{"formula": "Ga₆SeS₅", "case": "sheet", "xc": "PBE+D3(BJ)", "remark": "doubtful: it includes the strain energy of another functional's geometry", "mixing enthalpy ΔH_mix with respect to GaSe and GaS in the same 2D structure [meV atom⁻¹]": 1.788}